DFT-LDA predicts that the (010) surface of InGa2P2As [Cm] (8.0 Å film) has a valence band maximum below the vacuum level of 5.40 eV.
rev-vdW-DF2 predicts that a (11-20) slab of Na3As-type Li3P (d_slab = 10.6 Å) has a valence band maximum below the vacuum level of 4.34 eV.
DFT (PBEsol) gives the (010) surface of Li3AlGa2S3Se3 [Cm] (16.5 Å film) a valence band maximum below the vacuum level of 5.41 eV.
DFT (PBE) predicts that a (110) slab of LuN [#225] (d_slab = 10.1 Å) has a valence band maximum below the vacuum level of 3.04 eV.
DFT (PBE) gives a (110) slab of Sn2GeSi [#12] (18.3 Å layer with hydrogen surface passivation) a valence band maximum below the vacuum level of 4.54 eV.
DFT (PBE) predicts that a free-standing 2D crystal of SnSeO4 has a valence band maximum below the vacuum level of 7.55 eV.
HSE06 hybrid DFT predicts that a (11-20) slab of MgZnO2 [#156] (d_slab = 4.9 Å) has a valence band maximum below the vacuum level of 6.80 eV.
PBE+D3(BJ) gives a (0001) slab of K2O [#147] (d_slab = 18.1 Å) a valence band maximum below the vacuum level of 1.81 eV.
DFT (PBE) predicts that a free-standing 2D crystal of GeC has a valence band maximum below the vacuum level of 4.84 eV.
r2SCAN+D3(BJ) predicts that a sheet of PbHgTe2 [P3m1] (2 layers) has a valence band maximum below the vacuum level of 5.43 eV.
DFT (PBEsol) predicts that a slab model of the (001) surface of CaCl2 (thickness ≈ 10 Å, Mg substituted for the outermost Ca) has a valence band maximum below the vacuum level of 7.49 eV.
r2SCAN meta-GGA gives Br at the S position (site 2 of 3) in a sheet of W2MoS3Se3 (site fraction 1/9) a valence band maximum below the vacuum level of 4.30 eV.
r2SCAN meta-GGA predicts that a (100) slab of orthorhombic MgGeN2 [#33] (d_slab = 13.7 Å) has a valence band maximum below the vacuum level of 5.04 eV.
PBE0 gives a (010) slab of TiGeO4 [#65] (d_slab = 12.9 Å) a valence band maximum below the vacuum level of 9.39 eV.
DFT (PBE) predicts that a (100) slab of GeSi3 [#42] (5.8 Å layer with hydrogen surface passivation) has a valence band maximum below the vacuum level of 5.10 eV.
DFT (PBEsol) predicts that a (110) slab of CsSrCl3 [#63] (d_slab = 4.1 Å) has a valence band maximum below the vacuum level of 6.45 eV.
PBE+D3 predicts that a (11-20) slab of CaGa2P2 [#194] (d_slab = 7.7 Å) has a valence band maximum below the vacuum level of 3.65 eV.
DFT (PBEsol) gives a (010) slab of Ba2Sn [#62] (d_slab = 5.5 Å) a valence band maximum below the vacuum level of 2.10 eV.
DFT-LDA gives a (11-20) slab of InSc2N3 [#156] (d_slab = 5.2 Å) a valence band maximum below the vacuum level of 4.34 eV.
DFT (PBE) predicts that a (110) slab of rock-salt PbSe [#225] (d_slab = 4.4 Å) has a valence band maximum below the vacuum level of 4.81 eV.
HSE06@PBE predicts that a free-standing 2D crystal of monoclinic InSe [#12] (number of layers: 3) has a valence band maximum below the vacuum level of 5.78 eV.
DFT (PBE) predicts that the (11-20) surface of CdZnO2 [R3m] (3.4 Å film) has a valence band maximum below the vacuum level of 5.54 eV.
PBE0@PBE predicts that a (110) slab of NaC [#142] (d_slab = 7.1 Å) has a valence band maximum below the vacuum level of 6.26 eV.
DFT (PBEsol) gives the (100) surface of LaLuS3 [P21/m] (20.6 Å film) a valence band maximum below the vacuum level of 5.59 eV.
DFT (PBEsol) gives a (11-20) slab of Ga2Al3As4Sb [#160] (d_slab = 4.1 Å) a valence band maximum below the vacuum level of 5.35 eV.
PBE+D3(BJ) predicts that a (100) slab of Mg2Sn3O8 [#12] (d_slab = 4.9 Å) has a valence band maximum below the vacuum level of 6.05 eV.
DFT (PBE) gives a (100) slab of tetragonal ZrO2 (d_slab = 3.6 Å) a valence band maximum below the vacuum level of 6.10 eV.
PBE0@PBE predicts that a (010) slab of InGaN2 [#8] (d_slab = 5.0 Å) has a valence band maximum below the vacuum level of 6.55 eV.
DFT (PBEsol) gives a (010) slab of SnGeSb2Te5 [#8] (d_slab = 6.1 Å) a valence band maximum below the vacuum level of 4.37 eV.
rVV10 gives a (11-20) slab of LiNbO3-type LiTaO3 (d_slab = 7.7 Å) a valence band maximum below the vacuum level of 7.14 eV.
DFT (PBEsol) predicts that a free-standing 2D crystal of GeAsSe has a valence band maximum below the vacuum level of 5.68 eV.
r2SCAN+D3(BJ) predicts that a (110) slab of ZrTiO4 [#12] (d_slab = 11.0 Å) has a valence band maximum below the vacuum level of 7.33 eV.